First-principles data

Task: estimate the HSE06 result for monoclinic sodium vanadium fluoride (Na2VF5) in P21/c.
Answer: computed minimum direct band gap 3.75 eV